Simulation summary

transition-state theory on RPBE//r2SCAN+rVV10 run on otherwise H-saturated Si(001)(2×1), reaction SiH3Cl(g) → SiH2Cl* + H* (dissociative adsorption) at neighbouring atoms of two dimers in one row (bare Si and bare Si), 2.36 nm² cell (remark: r2SCAN+rVV10 missed its lab check on barriers; a barrierless path may exist) finished: log10 of the rate of crossing the barrier in s⁻¹ (from the gas at 1 Torr, per free site, 400 °C) = 1.6, log10 of the rate of crossing the barrier in s⁻¹ (from the gas at 1 Torr, per free site, 600 °C) = 1.9, log10 of the rate of crossing the barrier in s⁻¹ (from the gas at 1 Torr, per free site, 800 °C) = 2.1, log10 of the rate of crossing the barrier in s⁻¹ (from the gas at 1 Torr, per free site, 1000 °C) = 2.3
r2SCAN run on amorphous In-Ga-Zn-O (In:Ga:Zn = 1:1:2), In atom (bonded to 6 O; 3.15 Å from the defect) at an O vacancy with one H 3.1 Å away (charge -1; as H on metal; the missing O was bonded to 1 In, 1 Ga and 2 Zn; the metals nearest to the vacant site are In at 1.7 Å, In at 2.1 Å, Zn at 2.2 Å, Ga at 2.7 Å and Zn at 3.2 Å) (remark: such values missed their lab check, which had only other elements; a learned potential made the glass; metals trap two of the electrons, and in HSE06 such forms are almost never as stable as charge +1; includes a lasting rearrangement of the glass) finished: quadrupole coupling C_Q of ¹¹⁵In = -268 MHz, field-gradient asymmetry η = 0.75
HSE06 ΔSCF on r2SCAN geometries run on In-Zn-O in the amorphous phase (In:Zn at. ratio 1:5), Zn atom (with a share of the trapped electrons; neighbours O at 1.94, 1.98 and 1.99 Å; nearest metal In at 2.72 Å; 2.77 Å from the defect) at interstitial H (charge -1; as a hydroxyl; nearest metals Zn at 2.4 Å, Zn at 2.4 Å, Zn at 2.6 Å, Zn at 2.8 Å and In at 2.9 Å) (remark: not checked against measurements; a learned potential made the glass; it may ionize in a larger cell; metals trap two of the electrons, and in HSE06 such forms are almost never as stable as charge +1; without the cell's charged background, about 0.2 eV higher per unit of positive charge) finished: core-level Zn 2p binding-energy shift (relative to its element's mean in the defect-free film) = -0.40 eV
r2SCAN-D4//ωB97X-D3(BJ) run on gas-phase protolysis Pt(CH3)2CpF + HF → Pt(CH3)CpF2 + CH4 (remark: the same calculation in ωB97M-V missed its lab check on activation energies; part of the path wasn't followed, so the barrier may be higher) finished: activation enthalpy at 298 K (from separated reactants, singlet path) = 119.9 kJ/mol
rev-vdW-DF2//r2SCAN+rVV10 run on fluorinated m-HfO2(-111), F areal density 18.3 × 10¹⁴ cm⁻², reaction Hf(tfac)3* + F* + Htfac(g) → Hf(tfac)4* + HF(g) (tfac = trifluoroacetylacetonate) at a top Hf atom (originally bonded to 6 F; already out on the surface, 6.3 Å from its lattice site), in a rebuilt form of the surface, 1.31 nm² cell (remark: not checked against measurements; a state may be metastable; crowded by its periodic images; includes a rearrangement of the surface; the surface has many rebuilt forms, and lower ones may exist; the surface is metastable, as it has a lower form) finished: reaction energy of the ligand's uptake = 0.09 eV
rev-vdW-DF2 run on interstitial N in the Mo(100) subsurface, the most weakly bound atom of an adsorbed layer of 5.0 N atoms/nm² (4 per cell), with the others left on the surface, most stable site 2.15 to 4.3 Å deep finished: largest displacement of a host atom (in the cell, from all its N atoms together) = 0.63 Å, strain energy of the host lattice (in the cell, from all its N atoms together) = 2.10 eV
LAK on r2SCAN geometries run on cubic SrTiO3 (Pm-3m) with Nb on 6.25% of the Ti sites (1.0×10²¹ cm⁻³), periodic array of neutral dopants, at the undoped r2SCAN lattice, no spin-orbit coupling (remark: the same calculation in HSE06 missed its lab check; forms that distort the whole host were lower) finished: calculated change in the band gap (undoped host with as many electrons in jellium) = 0.090 eV, optical effective mass (undoped host with as many electrons in jellium) = 0.772 m_e, unscreened plasma energy (undoped host with as many electrons in jellium) = 1.37 eV
harmonic transition-state theory on RPBE//rev-vdW-DF2 run on HCOOH* → HCOO* + H* on Ru(0001) at a precoverage of 1.3 COD per nm², 1.59 nm² cell, cod: 1,5-cyclooctadiene finished: log10 of the forward rate constant in s⁻¹ (200 °C) = 12.0, log10 of the forward rate constant in s⁻¹ (300 °C) = 12.2, log10 of the forward rate constant in s⁻¹ (400 °C) = 12.4, log10 of the backward rate constant in s⁻¹ (300 °C, per site at unit coverages) = 3.4
RPBE on r2SCAN geometries run on bare Cu(110) surface, one impact of a neutral 25 eV Ar atom, incident along the normal, on a line that passes 1.25 Å from Cu at the top and 1.01 Å from Cu 1.1 Å below the top, slab at 0 K (remark: not checked against measurements; one trajectory, not a mean) finished: lasting energy change (of the relaxed slab and whatever left it, at rest, over the untouched slab and the free projectile) = 0.22 eV
LDA on r2SCAN+rVV10 geometries run on polar Pca2_1 HfO2(001) slab between the (110) faces of two molybdenum electrodes shorted together, 8 cation planes thick, bcc Mo strained to fit the film, abrupt single-domain model, polarization counted from cubic fluorite, with 1/2 O removed for each outermost cation at its top interface (remark: not checked against measurements) finished: difference between the polarities in the two interfaces' mean electron barrier (polarized up minus down) = -0.65 eV, energy difference between the polarities (polarized up minus down) = 0.21 J/m²
LDA run on van der Waals bilayer of MoSSe in AbA BcB registry with the S sides of its two S-Mo-Se layers facing each other, under a vertical pressure of 1 GPa, sites lettered from the bottom, anions in capitals (remark: not checked against measurements) finished: interlayer spacing between the facing atomic planes = 2.743 Å, electrostatic potential step (vacuum above minus below) = -118.7 mV, interlayer shear mode of rigid layers = 26.7 cm-1, interlayer breathing mode of rigid layers = 41.8 cm-1, splitting of the top two valence bands at K = 125 meV, mean electrostatic potential at the upper layer's atoms minus the lower's = -115.5 mV
r2SCAN ΔSCF on r2SCAN+rVV10 geometries run on α-cristobalite SiO2(101) surface with 4.9 single silanol groups per nm², O atom (in C2H6AlO; bonded to C and Al; accepting an H bond from O) of the adsorbed product of the step O-AlMe2* + N2O → O-AlMe(OMe)* + N2 (earlier: AlMe3 monomer binds at O-H and loses Me as CH4), coverage 0.61 per nm² (remark: its lab check passed, but had no case like this; the product may have lower forms) finished: core-level O 1s binding energy (from the vacuum level of the adsorbate-free surface, calibrated to one measured line) = 537.19 eV, core-level O 1s binding-energy shift (relative to the substrate's own line) = -0.78 eV, initial-state part of the O 1s shift (relative to the substrate's own line) = -0.86 eV, final-state (screening) part of the O 1s shift (relative to the substrate's own line) = 0.08 eV
RPBE//rev-vdW-DF2 run on Si2Cl6 adsorbed on Si-terminated PtSi(011) (b < a < c) precovered with 17.7 Pt nm⁻², 1.58 nm² cell (remark: the same calculation in rev-vdW-DF2 missed its lab check on clean surfaces; it binds differently on the clean surface) finished: change in adsorption energy from the clean surface (positive if weaker) = 0.23 eV
r2SCAN run on amorphous In-Ga-Zn-O (In:Ga:Zn = 2:1:3), O atom (neighbours Ga at 1.91 Å (which has 4 O), Zn at 1.96 Å (4 O), Zn at 2.04 Å (4 O), Zn at 2.07 Å (4 O); 2.21 Å from the defect) at an O vacancy (charge +2; the missing O was bonded to 2 Ga and 2 Zn; nearest metals Ga at 2.1 Å, Zn at 2.2 Å, Zn at 2.4 Å, Ga at 2.4 Å and Zn at 3.2 Å) (remark: not checked against measurements; a learned potential made the glass; without the cell's charged background, about 0.2 eV higher per unit of positive charge; with the core hole its sign may differ) finished: initial-state O 1s binding-energy shift (relative to its element's mean in the defect-free film) = 0.45 eV, initial-state O 1s binding-energy shift (relative to the same atom without the defect) = 0.76 eV
r2SCAN with HSE06 band edges run on monoclinic ordered Ga0.125Al0.875N [Cm, monoclinic], Re_Ga, an ordered alloy finished: lowest stable charge = -2 e
DD-r2SCAN run on baddeleyite-type HfO2, Lu_Hf-S_O, in its lowest form at each charge (remark: not checked against measurements) finished: lowest principal value of the elastic dipole (positive if it expands the crystal) (charge +3, Fermi level at the valence band top) = 5.9 eV, middle principal value of the elastic dipole (positive if it expands the crystal) (charge +3, Fermi level at the valence band top) = 20.3 eV, highest principal value of the elastic dipole (positive if it expands the crystal) (charge +3, Fermi level at the valence band top) = 23.4 eV
r2SCAN run on amorphous InGaZnO4, Ga atom (bonded to 4 O; 3.54 Å from the defect) at interstitial H (charge +1; as a hydroxyl; nearest metals Ga at 2.3 Å, In at 2.5 Å, Zn at 2.5 Å, In at 2.8 Å and In at 3.4 Å) (remark: not checked against measurements; a learned potential made the glass; includes a lasting rearrangement of the glass; without the cell's charged background, about 0.2 eV higher per unit of positive charge; with the core hole its sign may differ) finished: initial-state Ga 1s binding-energy shift (relative to its element's mean in the defect-free film) = -0.03 eV, initial-state Ga 1s binding-energy shift (relative to the same atom without the defect) = -0.11 eV
ωB97M-V/SMD//B3LYP-D4 run on wet-chemical oxidation of the Si-H bond of edge Si(OH)-H on an H-capped Si₁₀ cluster approximating a Si(100) surface, by H2O2 with added NH3, in water, 3 further explicit waters, etchant at 1 mol/L, its parts already together, multistep oxidation (remark: this method missed its lab check; probably too high, as this functional overestimates saddles with a long O-O bond) finished: gas-phase electronic part of the Gibbs energy barrier at 25 °C = 10.8 kJ/mol, continuum solvation part of the Gibbs energy barrier at 25 °C = 3.4 kJ/mol, zero-point part of the Gibbs energy barrier at 25 °C = 7.0 kJ/mol, thermal enthalpy part of the Gibbs energy barrier at 25 °C = -1.8 kJ/mol, entropic (-TΔS) part of the Gibbs energy barrier at 25 °C = 62.8 kJ/mol
B2GP-PLYP-D3(BJ)//ωB97X-D3(BJ) run on gas-phase dissociative ionization e⁻ + Me2S2 → SMe⁺ (rearranged) + SMe + 2 e⁻, parent molecule: dimethyl disulfide (remark: not checked against measurements) finished: thermochemical threshold energy at 0 K = 10.54 eV
r2SCAN with semicore states run on In-Ga-O in the amorphous phase (In:Ga at. ratio 3:1), O atom (bonded to 3 In and 1 Ga at 2.03 to 2.40 Å), defect-free, quenched sample 5 (remark: such values missed their lab check; a learned potential made the glass) finished: quadrupole coupling C_Q of ¹⁷O = -2.93 MHz
HISS run on gallium phosphide GaP, Ti_Ga, net spin 1 μB at charge 0 and 2 μB at charge -1 (remark: such values missed their lab check) finished: emission width at 0 K (electron capture at charge 0) = 0.14 eV, emission width at 0 K (hole capture at charge -1) = 0.15 eV
HSE06 run on missing O atom with H added, near the boundary of amorphous HfO2 on amorphous Al2O3, 1.9 Å into the amorphous Al2O3 from interface 1 (remark: one site in one model; the passivant doesn't stay bonded at the defect; this method missed its lab check) finished: transition level above valence band of amorphous HfO2 (+3/+1) = 2.96 eV
HSE06 ΔSCF run on amorphous HfO2 on amorphous In2O3, O atom (bonded to 4 In at 2.10 to 2.17 Å; 3.0 Å from the defect's centre; 2.4 Å into the amorphous In2O3 from the interface) at an O vacancy with added N (charge -1; at the interface) in a stack (remark: atoms' shifts narrowly missed their lab check; one small model of the interface) finished: core-level O 1s binding-energy shift (relative to the same atom without the defect) = -0.26 eV
DD-RSH-CAM run on 2H-MoSe2 [P63/mmc, hexagonal], Bi_Se (remark: spin-orbit coupling matters here, and is left out; this method missed its lab check) finished: transition level above valence band (0/-1) = 0.24 eV, transition level below conduction band (0/-1) = 1.14 eV
r2SCAN run on α-Al2O3 [R-3c], Pb on Al's site, net spin 0 μB at charge +1 and 1 μB at charge 0 finished: mass-weighted displacement ΔQ between the charge states (+1/0) = 2.84 amu^½ Å, largest displacement of an atom between the charge states (+1/0) = 0.17 Å
HSE06 run on monoclinic Al7BN8 [Cm, monoclinic], Cr_Al, an ordered alloy, on the 4b site with 4 N neighbours at a mean 1.90 Å finished: distance from the Cr atom to its nearest neighbour, N (charge +3) = 1.66 Å, displacement of the Cr atom from the lattice site (charge +3) = 0.12 Å, distance from the Cr atom to its nearest neighbour, N (charge +2) = 1.72 Å, displacement of the Cr atom from the lattice site (charge +2) = 0.12 Å, distance from the Cr atom to its nearest neighbour, N (charge +1) = 1.75 Å, displacement of the Cr atom from the lattice site (charge +1) = 0.12 Å
r2SCAN run on Ti on Si's site near the interface of pseudomorphic Si0.75Ge0.25 on Si(001), 2.0 Å into the Si from interface 1, at a site bonded to 4 Si (remark: one site in one model) finished: transition level above valence band of Si0.75Ge0.25 (0/-1) = 0.50 eV
r2SCAN+rVV10 run on Ti(NMe2)4 adsorbed on Ge(100)-(2×1), with one OH and one H on each dimer, and every OH on the same side of the row, coverage 0.78 per nm², intact (remark: at best metastable, as a reacted form is lower in r2SCAN+rVV10) finished: net Bader charge on the adsorbate = 0.19 e, vacuum level shift on adsorption = -0.51 eV
transition-state theory on r2SCAN+rVV10 run on amorphous WO3, reaction W-O + H2O → W-OH + H-O of one molecule with one W-O bond, at one 1.69 Å bond picked as typical, with the attacked W bonded to 5 O, and the leaving O to 1 W (remark: not checked against measurements; a learned potential made the glass; its cells are open ones, with large voids; may be several orders of magnitude too high; the search is unsure in glasses with a metal; the attacked bond doesn't fully break; no tunnelling or back reaction) finished: log10 of the rate constant in s⁻¹ (once the molecule is beside the bond, 25 °C) = -2.2, log10 of the rate per bond in s⁻¹ (in equilibrium with the gas at 1 bar, 25 °C) = -2.2
r2SCAN run on amorphous In-Ga-Zn oxide (In:Ga:Zn = 1:1:4), O atom (bonded to 1 In and 3 Zn; 3.43 Å from the defect) at an O vacancy holding one H (charge -1; as H on metal; the missing O was bonded to 1 Ga and 2 Zn; nearest metals Ga at 1.6 Å, Zn at 1.7 Å, Zn at 2.3 Å, Zn at 3.1 Å and Zn at 3.2 Å) (remark: not checked against measurements; a learned potential made the glass; metals trap two of the electrons, and in HSE06 such forms are almost never as stable as charge +1; without the cell's charged background, about 0.2 eV higher per unit of positive charge; with the core hole its sign may differ) finished: initial-state O 1s binding-energy shift (relative to its element's mean in the defect-free film) = -0.60 eV, initial-state O 1s binding-energy shift (relative to the same atom without the defect) = 0.01 eV
r2SCAN molecular dynamics run on hydroxylated MgO(111), with 13.1 bridging OH per nm², recoil ejection of H from the surface, kick along the outward normal to the H atom, which has 1 H-O bond to the surface and is outermost, 0.91 nm² cell at 0 K (remark: not checked against measurements; from the kinematics of one elastic head-on hit from behind, so not a sputtering threshold) finished: minimum He ion energy to give the threshold recoil = 8.55 eV, minimum Ne ion energy to give the threshold recoil = 30.3 eV, minimum Ar ion energy to give the threshold recoil = 57.2 eV, minimum Kr ion energy to give the threshold recoil = 117 eV, minimum Xe ion energy to give the threshold recoil = 182 eV, minimum electron energy to give the threshold recoil = 2.52 keV
HISS run on a regular Si atom (as a self-trapping site) near the interface of amorphous HfO2 on amorphous SiO2, 2.9 Å into the amorphous SiO2 from interface 1, at a site bonded to 4 O (remark: one site in one model; shallow levels aren't counted) finished: stable charge across the gap of amorphous HfO2 = 0.00 e